KAsS2 [No. 164]; HISS; C13: 27.07 GPa; C33: 100.9 GPa; C44: 27.22 GPa; ν_VRH: 0.247; polycrystalline longitudinal sound velocity: 5.407 km/s; transverse acoustic velocity vT in polycrystalline form: 3.136 km/s
Ti2ZnPb [No. 123]; HSE06; C13: 75.29 GPa; C33: 174.4 GPa; C44: 89.50 GPa; ν_VRH: 0.243; polycrystalline longitudinal sound velocity: 4.799 km/s; transverse acoustic velocity vT in polycrystalline form: 2.796 km/s
PtVTe3S [No. 156]; r²SCAN+D3(BJ); C13: 28.63 GPa; C33: 46.03 GPa; C44: 19.47 GPa; largest single-site spin moment (m_max): 1.905 Bohr magnetons; ν_VRH: 0.296
Hf2IrAg [P4/mmm]; PBEsol; C13: 150.7 GPa; C33: 225.7 GPa; C44: 69.07 GPa; ν_VRH: 0.377; polycrystalline longitudinal sound velocity: 3.983 km/s; transverse acoustic velocity vT in polycrystalline form: 1.771 km/s
Pb4SnSTe4 [No. 160]; PBEsol; C13: 36.76 GPa; C33: 67.64 GPa; C44: 46.76 GPa; ν_VRH: 0.252; polycrystalline longitudinal sound velocity: 3.285 km/s; transverse acoustic velocity vT in polycrystalline form: 1.892 km/s
Ti2Sn3S7Se3 [No. 156]; r²SCAN+D3(BJ); C13: 10.87 GPa; C33: 32.89 GPa; C44: 9.75 GPa; ν_VRH: 0.235
KAlSbH [No. 160]; vdW-DF3-opt1; C13: 10.63 GPa; C33: 45.47 GPa; C44: 11.54 GPa; ν_VRH: 0.258; polycrystalline longitudinal sound velocity: 4.076 km/s; transverse acoustic velocity vT in polycrystalline form: 2.328 km/s
In2GaAl3P6 [No. 156]; PBEsol; C13: 41.10 GPa; C33: 162.1 GPa; C44: 32.74 GPa; ν_VRH: 0.282; hardness (Vickers, empirical estimate): 6.051 GPa; polycrystalline longitudinal sound velocity: 6.080 km/s
Na2GeMoN4 [I-4]; PBEsol; C13: 61.63 GPa; C33: 96.52 GPa; C44: 52.03 GPa; ν_VRH: 0.278; polycrystalline longitudinal sound velocity: 5.715 km/s; transverse acoustic velocity vT in polycrystalline form: 3.171 km/s
HfIr2Ga [No. 139]; PBEsol; C13: 188.5 GPa; C33: 356.4 GPa; C44: 105.4 GPa; direction-averaged Drude plasma frequency: 5.574 eV; free-carrier plasma energy in the ab plane: 2.536 eV; ħω_p,c: 8.964 eV
Sr2PtCu [No. 160]; r2SCAN; C13: 9.27 GPa; C33: 31.12 GPa; C44: 4.82 GPa; ν_VRH: 0.321; polycrystalline longitudinal sound velocity: 2.746 km/s; transverse acoustic velocity vT in polycrystalline form: 1.411 km/s
BaPbTe2 [R3m]; PBEsol; C13: 27.66 GPa; C33: 66.24 GPa; C44: 26.26 GPa; ν_VRH: 0.295; polycrystalline longitudinal sound velocity: 3.009 km/s; transverse acoustic velocity vT in polycrystalline form: 1.623 km/s
SrMgCo2Si2 [No. 164]; PBEsol; C13: 34.96 GPa; C33: 145.3 GPa; C44: 48.54 GPa; largest single-site spin moment (m_max): 0.080 Bohr magnetons; ν_VRH: 0.227; polycrystalline longitudinal sound velocity: 5.904 km/s
HfIn2 [No. 123]; HSE06; C13: 62.54 GPa; C33: 158.3 GPa; C44: 19.52 GPa; ν_VRH: 0.342; polycrystalline longitudinal sound velocity: 3.384 km/s; transverse acoustic velocity vT in polycrystalline form: 1.659 km/s
In2GaAl3N6 [P3m1]; PBEsol; C13: 100.7 GPa; C33: 333.7 GPa; C44: 70.12 GPa; ν_VRH: 0.289; hardness (Vickers, empirical estimate): 12.63 GPa; polycrystalline longitudinal sound velocity: 7.324 km/s
ordered CaGa0.5Al0.5 [No. 160]; r²SCAN+D3(BJ); C13: 13.73 GPa; C33: 32.67 GPa; C44: 12.08 GPa; ν_VRH: 0.221
AlAsSiSe [P3m1]; rev-vdW-DF2; C13: 11.60 GPa; C33: 26.63 GPa; C44: 7.74 GPa; ν_VRH: 0.246
CaHfPt2 [No. 123]; PBEsol; C13: 74.37 GPa; C33: 157.4 GPa; C44: 39.17 GPa; direction-averaged Drude plasma frequency: 5.388 eV; free-carrier plasma energy in the ab plane: 5.661 eV; ħω_p,c: 4.797 eV
YAu2 [No. 139]; LDA; C13: 96.84 GPa; C33: 244.4 GPa; C44: 42.84 GPa; ν_VRH: 0.340; polycrystalline longitudinal sound velocity: 3.723 km/s; transverse acoustic velocity vT in polycrystalline form: 1.835 km/s
BeMg4S3Te2 [No. 160]; PBEsol; C13: 33.28 GPa; C33: 101.7 GPa; C44: 6.17 GPa; ν_VRH: 0.421; polycrystalline longitudinal sound velocity: 4.409 km/s; transverse acoustic velocity vT in polycrystalline form: 1.630 km/s
MgLu2TiO6 [No. 148]; PBEsol; C13: 47.27 GPa; C33: 175.7 GPa; C44: 66.85 GPa; ν_VRH: 0.244; polycrystalline longitudinal sound velocity: 5.456 km/s; transverse acoustic velocity vT in polycrystalline form: 3.175 km/s
Li5PS [No. 123]; SOGGA; C13: 27.42 GPa; C33: 74.26 GPa; C44: 51.07 GPa; ν_VRH: 0.160; polycrystalline longitudinal sound velocity: 7.595 km/s; transverse acoustic velocity vT in polycrystalline form: 4.834 km/s
MgGe3S2Se2 [No. 166]; PBEsol; C13: 47.31 GPa; C33: 112.4 GPa; C44: 59.39 GPa; ν_VRH: 0.232; polycrystalline longitudinal sound velocity: 5.235 km/s; transverse acoustic velocity vT in polycrystalline form: 3.094 km/s
Be2CuAlTe4 [No. 121]; PBEsol; C13: 44.99 GPa; C33: 90.05 GPa; C44: 41.45 GPa; ν_VRH: 0.272; polycrystalline longitudinal sound velocity: 4.392 km/s; transverse acoustic velocity vT in polycrystalline form: 2.459 km/s